Calculated properties

* a shorted capacitor of wurtzite AlN (0001) between Ti-ended TiN(111) electrodes, 10 cation planes thick, rock-salt TiN strained to fit the film, abrupt single-domain model, at the interface that the polarization points toward: r2SCAN+rVV10 (remark: not checked against measurements; the film reconstructed here) distance along the interface normal from the film's last cations to the 1st electrode layer 2.26 Å, intralayer buckling of the electrode's 1st layer 0.00 Å, Bader charge per unit area of the electrode half nearer the interface 4.58 e/nm², mean Bader charge on the outermost nitrogen atoms of the film -2.41 e, height of the film's outermost N atom relative to its last cation plane -0.63 Å
* gas-phase reaction CH3CH2SH + cyclo[CH2SiH2CH2SiH2] → CH3CH2SSiH2CH2SiH2CH3, second reactant: a molecular model of a carbosilane ring of two Si; surface modeled: a low-k organosilicate: ωB97X-D3(BJ) Hirshfeld partial charge on Si at the reaction center of the product 0.29 e
* Q³ α-cristobalite SiO2(101) surface (4.9 SiOH nm⁻²), band of the O-H stretch of hydrogen-bonded OH bonded to Si (the lower in wavenumber of 2 such; one mode per cell) at the reacting site after the step O-H* + Hf(MeCp)2Me(OMe) → O-Hf(MeCp)2(OMe)* + CH4, 1.6 nm² cell: rev-vdW-DF2 (remark: not checked against measurements; the product may have lower forms) surface-normal component of the infrared intensity per cell 64 km/mol
* LaIr3Ge2 (space group P6/mmm), r2SCAN structure: DFT-PBEsol specific Sharvin conductance, (0001) plane 0.751 ×10¹⁵ S/m², specific Sharvin conductance, (10-10) plane 0.245 ×10¹⁵ S/m², specific Sharvin conductance, (11-20) plane 0.246 ×10¹⁵ S/m², specific Sharvin conductance, (10-11) plane 0.626 ×10¹⁵ S/m²
* otherwise bare Ge(001)-(2×1), reaction PH2* → PH* + H* (decomposition of an adsorbed fragment; the group's H moves to a surface Ge atom that is three or more bonds from its site, and its P atom bonds to a surface Sn atom that is bonded to its site) at the two atoms of one dimer (Ge-PH2 and Sn-H), 2.56 nm² cell: rev-vdW-DF2//r2SCAN+rVV10 (remark: r2SCAN+rVV10 missed its lab check on barriers) activation energy E_a 2.15 eV, barrier for the reverse reaction 2.06 eV
* gas-phase ion-pair formation e⁻ + PhCHO → Ph⁻ + HCO⁺ + e⁻, parent molecule: benzaldehyde: PBE0-D3(BJ)//ωB97X-D3(BJ) (remark: not checked against measurements) thermochemical threshold at 0 K 11.66 eV
* bare molybdenum(110), reaction MoO2Br2 → MoO2Br* + Br* at a full inhibitor layer of bis(dimethylamino)dimethylsilane (bound by SiMe2(NMe2)2 → SiC6H17N2* + ½ H2; 2.0 per nm²), less one molecule per cell,, 1.54 nm² cell: optB88-vdW//r2SCAN+rVV10 (remark: not checked against measurements; an unconfirmed saddle) TS energy relative to separated reactants -5.12 eV, transition-state energy relative to the adsorbed state 0.43 eV
* As-for-Si substitution at the (113) twin interface in TiSi2 with the C54 structure, substituting for Si 1.8 Å from the boundary plane, one solute atom per 0.72 nm², with a the shortest axis and c the longest: DFT (r2SCAN) (remark: not checked against measurements) energy of the segregated solute minus that of the solute on a substitutional site in bulk TiSi2 -0.11 eV
* gas-phase ion-pair formation e⁻ + GeH(OMe) → Ge(OMe)⁺ + H⁻ + e⁻: ωB97M-V//ωB97X-D3(BJ) (remark: not checked against measurements) thermochemical threshold at 0 K 8.55 eV
* the aqueous half-reaction [Te(OH)6] + 2 H⁺ + 2 e⁻ ⇌ [TeO(OH)2(H2O)] + 2 H2O: ωB97M-V/SMD//B3LYP-D4 with no outer waters (remark: this method missed its lab check; the method's mean absolute error on like measurements is 0.49 V) E° vs SHE 1.01 V
* (0001) face of bare cobalt, ordered monolayer of the phosphonic acid C11H23O3P (R-PO(OH)2 → RPO3H* + ½ H2, R = undec-10-enyl): BEEF-vdW on rev-vdW-DF2 geometries (remark: this kind of calculation missed its lab check) most stable coverage by energy per molecule (among 3.17, 3.81 and 4.76) 4.76 molecules/nm²
* gas-phase transition state [MoCl5···Si(OOH)(OSiH3)3]‡ leading to Mo(OOSi(OSiH3)3)Cl4 + HCl, doublet path; second reactant: a molecular model of a hydroperoxide; surface modeled: silica: ωB97X-D3(BJ) (remark: another of the model's groups binds in the highest saddle, which may lie too low) imaginary frequency ν‡ (absolute value) 869 cm^-1, molybdenum–oxygen interatomic distance for the additional bond joining the reactants 2.13 Å, Mo–O Mayer BO (additional inter-reactant bond) 0.36, Hirshfeld fragment charge (first reactant) -0.07 e, sum of atomic spin populations over the first reactant 0.98
* polar orthorhombic (Pca21) ZrO2 with Ni on 6.25% of the cation sites and compensating vacancies on 3.12% of the O sites, stress-free, one quasi-random Zr30Ni2O62 cell, lowest unconstrained path found for polarization reversal in 32 formula units: r2SCAN+rVV10 cell volume per cation at the saddle point 33.72 Å3, calculated E_gap (at the transition state) 2.02 eV
* splitting of adsorbed MoCl5 into adsorbed MoCl4 and one chlorine adatom on the silicon-terminated (10-11) plane of hexagonal MoSi2: optB88-vdW//rev-vdW-DF2 (remark: the same calculation in rev-vdW-DF2 missed its lab check; the surface itself rearranges; it probably has a faster way to split) transition-state energy relative to the adsorbed reactant 0.26 eV, transition-state energy referenced to the vapor-phase reactant -2.74 eV
* a single Ir adatom on bare AlN(10-10): transition-state theory on rev-vdW-DF2 with r2SCAN+rVV10's prefactor (remark: the same calculation in r2SCAN+rVV10 missed its lab check on barriers; assumes that the spin changes freely along the path) site-to-site jump frequency per path along the easiest direction at 25 °C 660000 s⁻¹, site-to-site jump frequency per path along the easiest direction at 100 °C 1.4e+07 s⁻¹, site-to-site jump frequency per path along the easiest direction at 250 °C 4.5e+08 s⁻¹, site-to-site jump frequency per path along the easiest direction at 400 °C 3.1e+09 s⁻¹
* low-density non-crystalline InGaZnO4 (mass density 5.53 g/cm³), O atom (bonded to 2 In, 1 Ga and 1 Zn at 1.85 to 2.32 Å), defect-free, quenched sample 5: DFT (r2SCAN) (remark: such values missed their lab check; a learned potential made the glass; the sign means little, as η is near 1) ¹⁷O quadrupole coupling C_Q (eQV_zz/h) 2.33 MHz, electric-field-gradient (EFG) asymmetry η 0.95